Computed values

DFT (PBEsol) run on a 5-atom Cu cluster on bare bixbyite In2O3(111), lowest form found, unreacted with the surface (remark: the same calculation in r2SCAN+rVV10 missed its lab check) finished: energy gain per atom on clustering of isolated adatoms (positive if clustering is favorable) = 0.00 eV, detachment energy of one atom to an isolated adatom = -0.16 eV, excess energy per atom relative to the bulk metal = 1.05 eV, mean adsorption energy per atom relative to free atoms (positive = exothermic) = 3.03 eV
scalar-relativistic Hartree-Fock run on two-atom system of uncharged Sr and Hg in free space, pair energy minus the sum of the isolated-atom energies, lowest state found (remark: not checked against measurements) finished: energy relative to the separated atoms at R = 0.8 Å = 689.7 eV, energy relative to the separated atoms at R = 0.9 Å = 424.7 eV, energy relative to the separated atoms at R = 1 Å = 267.2 eV, energy relative to the separated atoms at R = 1.1 Å = 172.7 eV, energy relative to the separated atoms at R = 1.2 Å = 114.5 eV, energy relative to the separated atoms at R = 1.3 Å = 77.60 eV
r2SCAN+rVV10//rev-vdW-DF2 run on cyclo[C(CH₂CH₂)CH(O)CHCHCHCH]* → cyclo[C(CH₂CH)CH(O)CHCHCHCH]* + H* on Ru(101̄1) (remark: not checked against measurements) finished: ΔE_rxn (species adsorbed separately) = -0.40 eV
DFT (PBEsol) run on β-Si₃N₄(0001) with NH₂ and NH coverages of 6.0 and 6.0 nm⁻², band of the bend of NH bonded to two Si (mixed with the antisymmetric Si-N stretch of NH bonded to two Si; one mode per cell) at the reacting site after the step N-H* + Hf(NMe2)4 → N-Hf(NMe2)3* + HNMe2, 1.5 nm² supercell (remark: such values missed their lab check in r2SCAN+rVV10; the product may have lower forms) finished: harmonic wavenumber = 1113 cm^-1
HSE06 on r2SCAN+rVV10 geometries run on slab model of the orthorhombic Pbcn ZrO₂ (010) surface (free-standing, 8 cation layers), bare slab, Miller indices for a 5.0 × 5.6 × 5.2 Å cell (remark: not checked against measurements; the Pbcn crystal isn't quite a minimum; the film left that phase as it relaxed, and what it became depends on the search) finished: surface excess energy per unit area relative to the parent crystal, averaged over both sides = 1.192 J/m^2, relative energy ΔE referenced to monoclinic P21/c bulk = 354.5 meV per cation, magnitude of the vacuum-level offset between the two faces = 0.00 eV
r2SCAN+rVV10 run on bare Cu(111), surface Cu atom (bonded to 9 Cu, and to Ti of the adsorbate; level with the adsorbate-free surface's top heavy atom; one of 3 alike) beside the adsorbed product of the step Ti(NMe2)4 → Ti(NMe2)3* + NMe2*, coverage 1.14 per nm² (remark: the product may have lower forms) finished: shortest Cu–Cu bond length = 2.45 angstrom, maximum bond distance r_max(Cu–Cu) = 2.56 angstrom, bond length between surface Cu and adsorbate Ti = 3.07 angstrom
r2SCAN meta-GGA run on V_O in TiN(111)/o-Hf₀.₅Zr₀.₅O₂/TiN(111) with 5.6 excess O/nm², host: orthorhombic Hf₀.₅Zr₀.₅O₂, site coordination: 2 Hf + 2 Zr, distance from electrode surface plane: 6.7 Å at interface 2, density: 6.3×10¹³ cm⁻² (remark: one site in one model; the oxide holds a little charge at the Fermi level) finished: defect charge q for the Fermi level at that of the electrode = 0.00 e
r2SCAN+rVV10//rev-vdW-DF2 run on platinum silicide (Pt₂Si₃) (P6₃/mmc, No. 194) (remark: not checked against measurements; has imaginary modes) finished: harmonic formation free energy at 200 °C = -0.542 eV/atom, harmonic formation free energy at 300 °C = -0.546 eV/atom, harmonic formation free energy at 400 °C = -0.550 eV/atom
r2SCAN meta-GGA run on Al atom dissolved interstitially in amorphous GeO₂, in the +2 charge state, mean over the most stable site of each cell (remark: a learned potential made the glass) finished: electrons lost by Al according to Bader charge analysis = 2.60 e, total spin magnetic moment = 1 μB
PBEsol ΔSCF on r2SCAN+rVV10 geometries run on bare (0001)-oriented cobalt surface, surface Co atom (bonded to 9 Co, and to S of the adsorbate; 0.1 Å above the adsorbate-free surface's top heavy atom) beside reacted H2S (split into S (on Co) and 2 × H (on Co)), adsorption density 1.19 nm⁻² (remark: its calibration, in a metal, may not carry over; other products may be lower; about the mean of a spin-split line) finished: Co 2p3/2 BE (vs. EF, one-point calibration to experiment) = 778.30 eV
r2SCAN+rVV10 run on free-standing rs-MgO(210) (bulk space group Fm-3m, thickness of 14 cation layers), unpassivated (remark: not checked against measurements) finished: average nearest-neighbour bond length in cation plane 7 counted inwards from the surface (mean of upper and lower faces) = 2.096 angstrom
rev-vdW-DF2//r2SCAN+rVV10 run on methylated amorphous SiO2 (a model of SiOCH), with 2.8 Si-CH3 and 1.4 OH per nm², bis(cyclopentadienyl)cobalt adsorbed on a full inhibitor layer of (dimethylamino)trimethylsilane (bound by SiMe3(NMe2) + H* → SiC3H9* + C2H7N; 0.7 per nm²), 1.45 nm² cell (remark: not checked against measurements; one patch of a glass that a learned potential made; the slab may have a lower form) finished: adsorption energy for molecular (undissociated) adsorption, negative if favorable = -0.55 eV
transition-state theory on CCSD(T)//PBE0-D3(BJ) with Lindemann falloff run on gas-phase reaction Al(N(CH3)2)3 → AlH(N(CH3)2)2 + CH3NCH2 (remark: the same calculation in ωB97M-V missed its lab check on main-group rates) finished: log10 k (s⁻¹) at 300 °C in 100 Pa N₂ = -3.2
r2SCAN meta-GGA run on Al (Fm3̄m, No. 225), defect pair of manganese and off-center fluorine, each replacing one aluminum atom,, cell with 108 lattice sites, actual separation 4.26 Å, nominal site separation 2.82 Å, no bridging host atom, F 3-fold coordinated to Al finished: V_rel(pair) − ΣV_rel(isolated defects) = 1.3 Å3, largest shift in position of any host atom = 0.17 angstrom, QTAIM atomic charge q(Mn) = -0.34 e, minimum Mn-Al distance = 2.74 angstrom, Mn off-site displacement = 0.06 angstrom, QTAIM atomic charge q(F) = -1.05 e
DFT (PBEsol) run on Ca and Si co-doped wurtzite AlN (16.7% and 16.7% of cation sites, respectively), single-domain (0001) epitaxial film, -1% biaxial strain, alloy modeled by one Al₃₂Ca₈Si₈N₄₈ SQS (remark: not checked against measurements; functionals disagree widely) finished: piezoelectric constant e33 = 0.99 C/m²
r2SCAN+rVV10 run on unsupported 6-cation-layer HfO₂ (110) slab cleaved from the tetragonal P42/nmc phase, planes indexed using lattice constants 3.6, 3.6, 5.2 Å, after adsorption of 1 NH₃ on each face of the 26 Å² cell (remark: not checked against measurements; the film left that phase as it relaxed, and what it became depends on the search) finished: mean QTAIM charge of the cations in cation plane 1 from the surface (top and bottom averaged) = 2.60 e, mean QTAIM charge of the cations in cation plane 2 from the surface (top and bottom averaged) = 2.65 e, mean QTAIM charge of the cations in cation plane 3 from the surface (top and bottom averaged) = 2.65 e
LAK on r2SCAN geometries run on amorphous Ga₂O₃, O atom (bonded to 3 Ga; 2.86 Å from the defect) at interstitial H (charge -1; as H on metal; nearest metals Ga at 1.5 Å, Ga at 2.9 Å, Ga at 2.9 Å, Ga at 3.0 Å and Ga at 3.0 Å) (remark: such values missed their lab check; a learned potential made the glass; usually not the lowest form at this charge; includes a lasting rearrangement of the glass) finished: C_Q (e²qQ/h) of ¹⁷O = 3.60 MHz
HSE06 hybrid DFT run on O_i in a-In-Zn-O (In:Zn = 2:1), at a site where it rests at charge 0 as a peroxide ion, with O bonded to In at 2.18 Å, In at 2.28 Å, In at 2.38 Å, In at 2.59 Å, and O bonded to In at 2.23 Å, In at 2.33 Å, In at 2.49 Å (remark: a learned potential made the glass; not checked against measurements, and a related check on crystals missed; the RPA puts such levels lower in energy; one site in one model) finished: (0/-2) charge transition level below the CBM = 0.66 eV
DD-RSH-CAM run on zinc-blende AlAs, substitutional Ge impurity at the Al site (remark: a lower state may be missing; this method missed its lab check on levels) finished: photoluminescence linewidth at 300 K for recombination of a valence-band hole with the defect in charge state 0 = 0.28 eV
B2GP-PLYP-D3(BJ)//ωB97X-D3(BJ) run on gas-phase dissociative electron attachment e⁻ + ZrCl(NMe2) → Zr(NMe2)⁻ + Cl (remark: not checked against measurements; a ground state's spin is unsure; spin-contaminated) finished: thermochemical threshold at 0 K = 4.94 eV
HSE06 hybrid DFT run on cubic GaP, substitutional Mn impurity at the Ga site, lowest-energy structure taken separately for each charge (remark: not checked against measurements) finished: algebraically smallest eigenvalue of Pij, the elastic dipole tensor, in the 0 charge state (positive if the crystal expands) = -1.9 eV, intermediate eigenvalue of the elastic dipole tensor in charge state 0 (positive for lattice expansion) = 3.3 eV, largest principal value of the elastic dipole tensor in charge state 0 (positive for lattice expansion) = 3.3 eV
LAK on r2SCAN geometries run on amorphous InGaZnO_x (In/Ga/Zn molar ratio 1/3/6), O atom (bonded to 1 In and 2 Ga; 3.00 Å from the defect) at an O vacancy holding one H (charge -1; as H on metal; the missing O was bonded to 1 Ga and 2 Zn; nearest metals Ga at 1.5 Å, Zn at 1.7 Å, Zn at 1.8 Å, Zn at 2.7 Å and Ga at 3.3 Å) (remark: such values missed their lab check; a learned potential made the glass; metals trap two of the electrons, and in HSE06 such forms are almost never as stable as charge +1) finished: C_Q (e²qQ/h) of ¹⁷O = 4.62 MHz
r2SCAN+rVV10//rev-vdW-DF2 run on Ta(NH)Cl₃* isomerization to Ta(HCl)NCl₂* on ε-TaN(101̄1) (N termination) (remark: this method puts whole depositions too far uphill) finished: ΔE_rxn (species adsorbed separately) = 1.77 eV
rev-vdW-DF2 run on SiH4 adsorbed on Ni/Si-terminated NiSi(111) precovered with 1.9 (Cp) per nm², 1.54 nm² cell (remark: this method missed its lab check on clean surfaces; the clean surface's cell may differ in width) finished: adsorption energy relative to that on the clean surface (positive = destabilized) = 0.01 eV
r2SCAN+rVV10 run on one Hf atom on a free-standing GaS monolayer missing one S atom from its upper face, at the top of the penetration barrier finished: z (mid-plane of the sheet = 0) = -3.69 angstrom, electrons lost by Hf according to Bader charge analysis = 1.31 e, Hirshfeld spin moment of Hf = 1.53 μB, total spin magnetic moment = 2 μB, shortest Hf-S distance = 2.40 angstrom, shortest Hf-Ga distance = 3.16 angstrom
transition-state theory on r2SCAN+rVV10 run on amorphous SiOₓ with x = 1.5 (modelled as Si44O66), reaction Si-Si + HF → Si-F + H-Si of one molecule with one Si-Si bond, at one 2.33 Å bond picked for a low transition state, with the attacked Si bonded to 2 O and 2 Si, and the leaving Si to 2 O and 2 Si at angles of 101°, 111° and 122° to the bond (remark: not checked against measurements; the glass is a bond-switching model; the highest of 2 saddles; no tunnelling or back reaction) finished: decadic logarithm of the kinetic prefactor in s⁻¹ with the zero-point vibrational term at 25 °C = 14.3, log10 rate coefficient (s⁻¹, molecule already at the bond, 400 °C) = 5.8, log10 of the rate in s⁻¹, normalized per bond, at the equilibrium gas loading for 1 bar and 400 °C = 2.3, decadic logarithm of the kinetic prefactor in s⁻¹ with the zero-point vibrational term at 400 °C = 13.1, log10 rate coefficient (s⁻¹, molecule already at the bond, 900 °C) = 8.5, log10 of the rate in s⁻¹, normalized per bond, at the equilibrium gas loading for 1 bar and 900 °C = 4.0
rev-vdW-DF2 run on SiH2OH adsorbed on Si-terminated tetragonal MoSi2(112) finished: net Bader charge of the adsorbate = -0.43 e, ΔΦ (after minus before adsorption) at one adsorbate per 1.24 nm² = -0.42 eV, highest-frequency harmonic mode of the adsorbate = 3589 cm^-1
CCSD(T)//ωB97X-D3(BJ) run on CF₃ + F⁺ + 2e⁻ channel in the electron ionization of gas-phase CF₄ finished: thermochemical threshold at 0 K = 22.89 eV
HSE06 on r2SCAN+rVV10 geometries run on polar orthorhombic (Pca21) ZrO2 with Ge on 6.25% of the cation sites, (111) film at 0% biaxial strain, one quasi-random Zr30Ge2O64 cell, uniform polarization reversal with the polar and spacer layers swapping roles finished: computed band gap (at the transition state) = 5.7 eV
HSE06 hybrid DFT run on Y,F-codoped t-HfO₂ (P42/nmc) with 6.25% Y on the cation sublattice and 3.12% F on the anion sublattice, fully relaxed Hf₃₀Y₂O₆₂F₂ supercell, one special quasi-random structure (remark: not checked against measurements; the tetragonal cell is distorted, and is tetragonal only on average) finished: computed band gap (counting any defect levels) = 6.2 eV
binary-encounter-Bethe (BEB) theory on Hartree-Fock orbitals with an ωB97M-V threshold run on gaseous TaEtCl2, name: dichloro(ethyl)tantalum (remark: not checked against measurements; Hartree-Fock's electronic state may differ from DFT's; a ground state's spin is unsure) finished: electron-impact ionisation rate coefficient for Maxwellian electrons at kT = 2 eV = 5.5e-16 m³/s, electron-impact ionisation rate coefficient for Maxwellian electrons at kT = 3 eV = 3.8e-15 m³/s, electron-impact ionisation rate coefficient for Maxwellian electrons at kT = 5 eV = 2.4e-14 m³/s, electron-impact ionisation rate coefficient for Maxwellian electrons at kT = 10 eV = 1.2e-13 m³/s
non-spin-polarized r2SCAN+rVV10//rev-vdW-DF2 run on reaction NH3* + I* → NH2* + HI* on IrAl(110) (remark: the same calculation in rev-vdW-DF2 missed its lab check; these minima needn't be the lowest) finished: Ea,fwd (from the adjacent pre-TS minimum) = 1.756 eV, activation energy for the back reaction from the local minimum just after the saddle point = 0.106 eV